Calculated properties

Crystal; Space group; Functional; Unscreened plasma energy of free electrons [eV]; Lowest plasmon [eV]; Width of clear window above plasmon [eV]; Sunlight absorbed by an opaque piece [%]; Daylight through a 10 nm film [%]; Width of hyperbolic range [eV]
La3PS2; P-3m1; r²SCAN+rVV10; 4.53; 1.78; 0.05; 50; 76; 0.00